Simulation summary

Within DFT-r2SCAN, a Zn atom (bonded to 4 O; 2.57 Å from the defect) at an O vacancy (charge +2; the missing O was bonded to 4 Zn; nearest metals Zn at 2.3 Å, Zn at 2.4 Å, Zn at 2.6 Å, Zn at 3.3 Å and Zn at 3.4 Å) in amorphous Ga-Zn-O with Ga:Zn = 1:5 (remark: not checked against measurements; a learned potential made the glass; without the cell's charged background, about 0.2 eV higher per unit of positive charge; with the core hole its sign may differ) is found to have an initial-state Zn 1s binding-energy shift (relative to its element's mean in the defect-free film) of 0.10 eV and an initial-state Zn 1s binding-energy shift (relative to the same atom without the defect) of 0.13 eV.

Within DFT-r2SCAN, a Zn atom (bonded to 4 O; 2.47 Å from the defect) at interstitial H (charge +1; as a hydroxyl; nearest metals Zn at 2.4 Å, Zn at 2.5 Å, Zn at 2.7 Å, In at 2.8 Å and Zn at 3.0 Å) in amorphous In-Zn oxide (In:Zn = 1:3) (remark: not checked against measurements; a learned potential made the glass; without the cell's charged background, about 0.2 eV higher per unit of positive charge; with the core hole its sign may differ) is found to have an initial-state Zn 1s binding-energy shift (relative to its element's mean in the defect-free film) of 0.29 eV and an initial-state Zn 1s binding-energy shift (relative to the same atom without the defect) of 0.36 eV.

Within DFT-r2SCAN, a Zn atom (bonded to 4 O; 3.71 Å from the defect) at an O vacancy holding one H (charge -1; as H on metal; the missing O was bonded to 3 In and 1 Zn; nearest metals In at 2.1 Å, In at 2.1 Å, In at 2.4 Å, Zn at 2.4 Å and Zn at 3.0 Å) in amorphous InGaZnO4 (remark: not checked against measurements; a learned potential made the glass; it may ionize in a larger cell; metals trap two of the electrons, and in HSE06 such forms are almost never as stable as charge +1; without the cell's charged background, about 0.2 eV higher per unit of positive charge; with the core hole its sign may differ) is found to have an initial-state Zn 1s binding-energy shift (relative to its element's mean in the defect-free film) of -0.33 eV and an initial-state Zn 1s binding-energy shift (relative to the same atom without the defect) of 0.18 eV.

Within DFT-r2SCAN, a Zn atom (bonded to 4 O; 3.07 Å from the defect) at interstitial H (charge +1; as a hydroxyl; nearest metals Ga at 2.7 Å, Ga at 2.7 Å, In at 2.8 Å, In at 2.8 Å and In at 3.0 Å) in non-crystalline In–Ga–Zn oxide with [In]:[Ga]:[Zn] = 4:1:1 (remark: not checked against measurements; a learned potential made the glass; without the cell's charged background, about 0.2 eV higher per unit of positive charge; with the core hole its sign may differ) is found to have an initial-state Zn 1s binding-energy shift (relative to its element's mean in the defect-free film) of -0.16 eV and an initial-state Zn 1s binding-energy shift (relative to the same atom without the defect) of 0.04 eV.

A Zn atom (bonded to 4 O; 3.34 Å from the defect) at an O vacancy holding two H (charge 0; as two H on metals; the missing O was bonded to 2 In and 2 Zn; nearest metals Zn at 1.9 Å, In at 2.4 Å, Zn at 2.6 Å, In at 2.8 Å and Zn at 3.0 Å) in amorphous In-Zn-O with In:Zn = 1:2 was studied in DFT-r2SCAN (remark: not checked against measurements; a learned potential made the glass; with the core hole its sign may differ), where its initial-state Zn 1s binding-energy shift (relative to its element's mean in the defect-free film) equals -0.07 eV and its initial-state Zn 1s binding-energy shift (relative to the same atom without the defect) equals -0.05 eV.

Within DFT-r2SCAN, a Zn atom (bonded to 4 O; 1.93 Å from the defect) at an O vacancy (charge +2; the missing O was bonded to 1 In and 3 Zn; nearest metals Zn at 1.7 Å, Zn at 1.9 Å, Zn at 2.5 Å, In at 2.7 Å and Zn at 3.3 Å) in amorphous In-Zn-O with In:Zn = 1:5 (remark: not checked against measurements; a learned potential made the glass; includes a lasting rearrangement of the glass; without the cell's charged background, about 0.2 eV higher per unit of positive charge; with the core hole its sign may differ) is found to have an initial-state Zn 1s binding-energy shift (relative to its element's mean in the defect-free film) of 0.56 eV and an initial-state Zn 1s binding-energy shift (relative to the same atom without the defect) of 0.32 eV.

Within DFT-r2SCAN, a Zn atom (bonded to 3 O; to 4 O without the defect; 3.83 Å from the defect) at interstitial H (charge -1; as a hydroxyl; nearest metals Zn at 2.4 Å, In at 2.6 Å, In at 2.6 Å, In at 2.7 Å and In at 2.9 Å) in amorphous In-Zn-O with In:Zn = 5:1 (remark: not checked against measurements; a learned potential made the glass; metals trap two of the electrons, and in HSE06 such forms are almost never as stable as charge +1; includes a lasting rearrangement of the glass; without the cell's charged background, about 0.2 eV higher per unit of positive charge; with the core hole its sign may differ) is found to have an initial-state Zn 1s binding-energy shift (relative to its element's mean in the defect-free film) of 0.76 eV and an initial-state Zn 1s binding-energy shift (relative to the same atom without the defect) of 1.19 eV.

A Zn atom (bonded to 3 O and 1 H; to 4 O without the defect; 1.90 Å from the defect) at an O vacancy holding one H (charge +1; as H on metal; the missing O was bonded to 1 Ga and 2 Zn; nearest metals Ga at 1.7 Å, Zn at 2.0 Å, Zn at 2.2 Å, Zn at 2.9 Å and Zn at 3.8 Å) in amorphous Ga-Zn-O with Ga:Zn = 1:1 was studied in DFT-r2SCAN (remark: not checked against measurements; a learned potential made the glass; without the cell's charged background, about 0.2 eV higher per unit of positive charge; with the core hole its sign may differ), where its initial-state Zn 1s binding-energy shift (relative to its element's mean in the defect-free film) equals 0.46 eV and its initial-state Zn 1s binding-energy shift (relative to the same atom without the defect) equals 1.26 eV.

A Zn atom (bonded to 3 O and 1 H; to 4 O without the defect; 1.73 Å from the defect) at an O vacancy holding one H (charge +1; as H on metal; the missing O was bonded to 1 In and 2 Zn; nearest metals Zn at 1.7 Å, Zn at 1.9 Å, In at 2.2 Å, Zn at 3.3 Å and Zn at 3.5 Å) in amorphous In-Zn oxide (In:Zn = 1:1) was studied in DFT-r2SCAN (remark: not checked against measurements; a learned potential made the glass; without the cell's charged background, about 0.2 eV higher per unit of positive charge; with the core hole its sign may differ), where its initial-state Zn 1s binding-energy shift (relative to its element's mean in the defect-free film) equals 1.02 eV and its initial-state Zn 1s binding-energy shift (relative to the same atom without the defect) equals 1.08 eV.

Within DFT-r2SCAN, a Zn atom (neighbours O at 1.91, 1.96 and 2.02 Å; H at 1.67 Å; nearest metal Zn at 2.88 Å; 1.67 Å from the defect) at an O vacancy with one H 2.4 Å away (charge -1; as H on metal; the missing O was bonded to 2 In, 1 Ga and 1 Zn; the metals nearest to the vacant site are In at 1.7 Å, Ga at 1.9 Å, Zn at 2.3 Å, In at 2.6 Å and Zn at 3.4 Å) in non-crystalline In–Ga–Zn oxide with [In]:[Ga]:[Zn] = 1:3:6 (remark: not checked against measurements; a learned potential made the glass; it may ionize in a larger cell; metals trap two of the electrons, and in HSE06 such forms are almost never as stable as charge +1; without the cell's charged background, about 0.2 eV higher per unit of positive charge; with the core hole its sign may differ) is found to have an initial-state Zn 1s binding-energy shift (relative to its element's mean in the defect-free film) of 0.18 eV and an initial-state Zn 1s binding-energy shift (relative to the same atom without the defect) of -0.05 eV.